Calculated properties

We ran HSE03 on monoclinic ScTaO4 (space group C2/c) and found that its volume is 11.0 Å³ per atom.
When MgCd3SSe3 (space group R3m) (+1% biaxial strain in the (0001) plane) is calculated with PET-OMat-S (machine-learned potential), the volume is 28.5 Å³ per atom.
We ran MACE-MPA-0 (machine-learned potential) on tetragonal LuScCu2O2Te2 (space group P4mm) and found that its volume is 17.8 Å³ per atom.
We ran PET-MAD-S 1.6 (machine-learned potential) on tetragonal LiCuGa2Se4 (space group I-4) and found that its volume is 22.5 Å³ per atom.
When In4BiSb3 (space group I4mm) is calculated with PBEsol, the volume is 28.0 Å³ per atom.
We ran r2SCAN on tetragonal MgLi2SbS4 (space group I-42m) and found that its volume is 22.8 Å³ per atom.
When tetragonal W2Ru2CuAl3 (space group P4mm) is calculated with HSE06, the volume is 14.5 Å³ per atom.
When orthorhombic Cu2Si (space group Immm) is calculated with PET-OMAD-S (machine-learned potential), the volume is 11.9 Å³ per atom.
When cubic ZrIrCoAl (space group F-43m) is calculated with HSE12s, the volume is 15.3 Å³ per atom.
When monoclinic AlB5P5As (space group Pm) (+2% axial strain in the [010] direction) is calculated with HISS, the volume is 13.3 Å³ per atom.
When monoclinic Si3C2 (space group Cm) (ε_biax = +0.8% in the (001) plane) is calculated with PET-OMAD-S (machine-learned potential), the volume is 11.9 Å³ per atom.
We ran rigid-ion Morse (force field) on cubic SrCa3O4 (space group Pm-3m) and found that its volume is 14.5 Å³ per atom.
We ran r2SCAN+D3(BJ) on monoclinic ScBr2Cl (space group C2/m) and found that its volume is 29.3 Å³ per atom.
We ran PET-MAD-S 1.6+D3(BJ) (machine-learned potential) on half-Heusler ScRhTe (ε_biax = +2.25% in the (001) plane) and found that its volume is 20.9 Å³ per atom.
We ran PET-OMat-S (machine-learned potential) on monoclinic Hf3ZrO8 (space group P2/m) and found that its volume is 12.8 Å³ per atom.
When orthorhombic Hf3Co3Ni3In2Ga (space group Imm2) is calculated with PET-OMat-S (machine-learned potential), the volume is 14.9 Å³ per atom.